r²SCAN predicts that the 98 O atoms in amorphous multicomponent oxide with In, Ga and Zn cations in a mole ratio of 2:2:1 (defect-free, quenched sample 6) (remark: such values missed their lab check; a learned potential made the glass) has a mean size of the quadrupole coupling C_Q of ¹⁷O (over all) of 4.12 MHz, a mean size of the quadrupole coupling C_Q of ¹⁷O (over the 60 bonded to 3 metals) of 4.73 MHz and a mean size of the quadrupole coupling C_Q of ¹⁷O (over the 38 bonded to 4 metals) of 3.16 MHz.